Simulation summary

crystal; symmetry; system; theory; remark; result
bulk YF3 crystal; Pnma; etch reaction YF3(s) + CH3OH(g) → YF2(OCH3)(g) + HF(g); rev-vdW-DF2//r2SCAN+rVV10; only r2SCAN+rVV10 has a lab check's verdict; overall reaction energy, normalized per atom removed 4.66 eV
rhombohedral perovskite AlLaO3; -; missing La atom (v(La)), in its lowest form at each charge; r2SCAN meta-GGA; "rough, as the host's stress is far from linear; not checked against measurements"; "V_rel (q = -3, EF = VBM) -0.2 Å^3; V_rel (q = -3, EF = CBM) 2.6 Å^3; strain derivative of the defect formation energy, dE_f/dε, for biaxial tension in the (001) plane, q = -3, EF at the VBM 54 meV/%; rate of change of formation energy with axial tensile strain, stress applied along [100] only, charge -3, electron chemical potential at the valence band maximum 12 meV/%"
N occupying the oxygen site in amorphous 1:1:2 In-Ga-Zn oxide; -; at an O site originally bonded to Zn at 1.94 Å, Zn at 2.00 Å, In at 2.12 Å, Ga at 2.14 Å, Fermi level at the conduction band minimum, against ½N2 and ½O2; r2SCAN meta-GGA; "a learned potential made the glass; not checked against measurements, and a related check on crystals missed; one site in one model"; "ΔEf (charge +1) 5.82 eV; ΔEf (charge -1) 3.66 eV"
amorphous oxide of Ga and Zn in the atomic ratio 5:1; -; "Ga atom (bonded to 4 O; to 5 O without the defect; 3.23 Å from the defect) at an O vacancy (charge +2; the missing O was bonded to 3 Ga and 1 Zn; nearest metals Ga at 1.9 Å, Zn at 2.4 Å, Ga at 2.4 Å, Ga at 2.5 Å and Ga at 3.2 Å)"; LAK on r2SCAN geometries; "such values missed their lab check; a learned potential made the glass"; NQCC C_Q for Ga-71 -18.8 MHz
amorphous-phase InGaZnO4; -; "O atom (bonded to 2 In and 1 Ga; 2.90 Å from the defect) at an O vacancy holding one H (charge +1; as H on metal; the missing O was bonded to 1 In, 2 Ga and 1 Zn; nearest metals Ga at 1.8 Å, Zn at 2.1 Å, In at 2.3 Å, Ga at 2.3 Å and Ga at 3.4 Å)"; HSE06 on r2SCAN geometries; "such values missed their lab check; a learned potential made the glass"; electric quadrupole coupling constant C_Q of the O-17 nucleus 4.77 MHz
the gas-phase dissociative ionization e⁻ + WCl5(SMe2) → WCl5 + Me2S⁺ + 2 e⁻; -; -; ωB97M-V//ωB97X-D3(BJ); not checked against measurements; thermodynamic threshold energy at 0 K 9.53 eV
GaMe3 adsorbed on Co(0001), with a full layer of H in fcc hollows; -; coverage 1.19 per nm², intact; r2SCAN+rVV10; -; minimum nonbonded Ga(ads)···H(surf) distance 2.53 Å
fcc Rh; -; Co-vacancy complex (Co(Rh)–v(Rh)), in the lowest form on its migration path; r2SCAN meta-GGA; -; "on-site magnetic moment of the solute 2.2 μ_B; defect-induced magnetic moment change ΔM 3.8 μ_B"
the second transition state in the aqueous cleavage of the Si-O bond of Si(OSiH3)2(OH)-OSiH3 (a cluster model of SiO2) by HF with acetic acid; -; "3 further explicit waters, etchant at 1 mol/L, its parts already together, associative path; at this point: H transfer"; ωB97M-V/SMD//B3LYP-D4; -; "Si–O(leaving group) Wiberg bond index 0.41; IAO charge on the central Si atom 1.92 e; leaving O atom charge (IAO) -0.89 e"
gas-phase DEA reaction WOS + e⁻ → WS + O⁻; -; -; r2SCAN-D4//ωB97X-D3(BJ); "not checked against measurements; a ground state's spin is unsure"; thermodynamic threshold energy at 0 K 6.11 eV
amorphous SiO2 film surface with an areal OH density of 4.1/nm²; -; "(1-ethyl-1,4-cyclohexadiene)(ethylbenzene)ruthenium adsorbed on a full inhibitor layer of (dimethylamino)trimethylsilane (bound by SiMe3(NMe2) + H* → SiC3H9* + C2H7N; 2.8 per nm²), less one molecule per cell,, 1.45 nm² cell, gas at 10 Pa"; transition-state theory on rev-vdW-DF2//r2SCAN+rVV10; "not checked against measurements; one patch of a glass that a learned potential made; the slab has a lower form; with estimated vibrations"; log10(equilibrium coverage) of the molecularly adsorbed species at 250 °C, as a fraction of sites and with reactions neglected -8.6
conversion of [Hg(H2O)6]²⁺ to [Hg(C2H7NO)(H2O)3]²⁺ in water with uptake of one C2H7NO and loss of 3 H2O; -; ligand, in any protonation state: ethanolamine; ωB97M-V/SMD//B3LYP-D4 with 12 explicit outer waters plus a DLPNO-CCSD(T) correction found without them; "the same calculation in ωB97M-V/SMD missed its lab check; the method's mean absolute error on like measurements is 2.3 log units"; log10 of the stability constant at 25 °C 11.4
CH3CH2C(O)CHCHCHCH adsorbed on Ru(0001); -; -; rev-vdW-DF2; this method missed its lab check; ΔEf (vs. CH4(g), H2O(g), H2(g)) 4.79 eV
gaseous InI; -; name: indium monoiodide; ωB97M-V//ωB97X-D3(BJ); "not checked against measurements; the ion may have a lower form"; adiabatic ionization energy (AIE) 8.75 eV
gaseous P2H4⁺; -; doublet, cation of: diphosphane; ωB97X-D3(BJ); -; "zero-point energy EZP 0.964 eV; lowest harmonic vibrational wavenumber 284 cm-1; highest harmonic frequency ω_max 2529 cm-1"
second transition state of Al-O bond breaking during aqueous etching of Al2O3 with NH3 (modeled by the Al(OH)2(H2O)-OAl(OH)2(H2O) cluster); -; "3 further explicit waters, etchant at 1 mol/L, a path on which the metal first binds the new group; at this point: Al-O breaks"; B3LYP-D4/C-PCM; -; "Al–O distance to the leaving group 2.765 Å; imaginary frequency magnitude 98 cm-1"